{"formula": "ZrCl3", "sg": "P63/mcm, hexagonal", "case": "S substituting for Cl, 1/18 substitution", "xc": "r2SCAN+D3(BJ)", "remark": "doubtful", "density of electronic states g(E) within roughly 0.4 eV on either side of the Fermi level [states/eV per atom]": 0.099}
{"formula": "GeBiSbTe4", "sg": "R3m, rhombohedral", "case": "two-dimensional crystal, 1 monolayer", "xc": "HSE06", "remark": "doubtful", "conduction band minimum below the vacuum level [eV]": 4.22}
{"formula": "ZnPd2La", "sg": "P63/mmc, hexagonal", "xc": "LAK", "density of electronic states g(E) within roughly 0.4 eV on either side of the Fermi level [states/eV per atom]": 0.421}
{"formula": "BiAsSeTe2", "sg": "R3m, rhombohedral", "case": "two-dimensional crystal, 3-layer", "xc": "PBE+D3(BJ)", "remark": "doubtful", "IP [eV]": 4.96}
{"formula": "Pt2SnS6", "sg": "P-31m, trigonal", "case": "two-dimensional crystal, 1 monolayer", "xc": "HSE06@PBE", "IP [eV]": 7.04}
{"formula": "NaSbSeTe", "sg": "Pmn21, orthorhombic", "case": "neutral Se self-interstitial, 32-atom simulation cell", "xc": "HSE06@PBE", "remark": "doubtful: the k-points may have missed a band edge, or a crossing of bands", "calculated max. energy gap near EF [eV]": 0.303, "calculated energy gap between occupied and unoccupied states [eV]": 0.303}
{"formula": "Zn2SSe(11-20) surface", "sg": "P3m1, trigonal", "case": "7.8 Å thick film", "xc": "LDA", "IP [eV]": 6.21}
{"formula": "2H-NbS2", "sg": "P63/mmc", "case": "sheet, 2 layers", "xc": "vdW-DF-C09", "WF [eV]": 6.18}